With DFT (r2SCAN), we obtain for CaNiGa3Ge in I4mm a CIE 1976 lightness of 83, a redness (a*) of -2, a yellowness (b*) of 2 and a CIE 1976 a,b chroma of 3.
Calculations on CsCl-type yttrium antimonide with r2SCAN+rVV10 yield a CIE 1976 lightness of 68, a redness (a*) of -4, a yellowness (b*) of -5 and a CIE 1976 a,b chroma of 6.
With DFT (r2SCAN), we obtain for Sc4Ru2PdGa in R-3m a CIE 1976 lightness of 72, a redness (a*) of -4, a yellowness (b*) of 3 and a CIE 1976 a,b chroma of 5.
Calculations on Ba3YbTa2O9 in P-3m1 with DFT (r2SCAN) yield a CIE 1976 lightness of 36, a redness (a*) of 12, a yellowness (b*) of -8 and a CIE 1976 a,b chroma of 14.